[HSE06 hybrid DFT] Ba3P2 (P-3m1): calculated band gap = 0.93 eV
[HISS] PtAg₂ (Cmcm): calculated band gap = 0.00 eV
[N12-SX] SrHOI (P6₃mc): calculated band gap = 4.71 eV
[PBE0] ordered Ga₀.₇₅Al₀.₂₅P₀.₂₅As₀.₇₅ (P3m1), ε_biax = +1% in the (0001) plane: calculated band gap = 2.17 eV
[r2SCAN+D3(BJ)-ATM] YTi₂N₃ (P3̄m1), cell parameters taken from YZr₂N₃: calculated band gap = 0.00 eV
[HSE06 hybrid DFT] Sc2SnN (Immm): calculated band gap = 0.00 eV
[HSE06 hybrid DFT] InAl₂NAs₂ (P3m1): calculated band gap = 0.00 eV
[DFT (PBEsol)] MnSnNi₁₀ (C2/m): calculated band gap = 0.00 eV
[GW (G0W0 from HSE06)] MgV₂O₆ (magnesium metavanadate) (C2/m) (remark: doubtful: a label or description may not fit the structure that was computed): calculated band gap = 5.41 eV
[MN12-SX] InGa₂ (Fd3̄m): calculated band gap = 0.00 eV
[HSE06 hybrid DFT] ordered K₀.₅Rb₁.₅Sr₂BiAs (Imm2): calculated band gap = 1.23 eV
[M06-2X] ScAg₃As₂O₈ (C2/m), under an applied pressure of 2 GPa: calculated band gap = 6.10 eV
[HSE06 hybrid DFT] ordered Ba₀.₅Sr₀.₅In₀.₂₅Ga₀.₇₅Al (I4mm), sheared by +4.5% between the [110] and [001] axes: calculated band gap = 0.00 eV
[HSE06 hybrid DFT] NaLiCdTiO4 (I-4): calculated band gap = 4.45 eV
[evGW0@r2SCAN] Ba₂GeO₄ (barium orthogermanate) (I4/mmm): calculated band gap = 4.71 eV
[HSE06 hybrid DFT] RbIn₂ (Imma), cell parameters taken from CsIn₂: calculated band gap = 0.00 eV